DFT results

crystal & system & method & remark & Zn 2p3/2 XPS binding energy referred to the vacuum level of the surface before adsorption and calibrated to a single measured peak [eV] \\
\hline
hydroxylated wurtzite ZnO(0001) (5.6 bridging OH/nm²) & surface Zn atom (bonded to 3 O, and to C of the adsorbate; 1.0 Å below the adsorbate-free surface's top heavy atom) beside reacted InMe3 (split into C2H6In (on O) and CH3 (on Zn)), coverage = 0.92/nm2 & PBEsol ΔSCF on r2SCAN+rVV10 geometries & its lab check passed, but had no case like this; the slab has an unscreened polarization field; the slab's own field lowers the top's lines by roughly 0.2 eV against the substrate's; its calibration, in a metal, may not carry over; other products may be lower & 1024.02 \\